We ran r²SCAN+rVV10 on ClO2SbF6 in No. 13 and found that its density is 3.62 g/cm³, its energy above competing phases is -25 meV/atom and its cohesive energy is 3.17 eV/atom.